Calculated properties

formula	system	method	remark	quadrupole coupling C_Q of ¹⁷O [MHz]
low-density a-InGaZnO4 (ρ = 4.75 g/cm³)	O atom (bonded to 2 Ga and 1 Zn; 2.55 Å from the defect) at an O vacancy holding two H (charge 0; as two H on metals; the missing O was bonded to 2 In, 1 Ga and 1 Zn; nearest metals In at 2.0 Å, Ga at 2.3 Å, In at 2.5 Å, Zn at 2.5 Å and Zn at 3.4 Å)	LAK on r2SCAN geometries	such values missed their lab check; a learned potential made the glass	4.69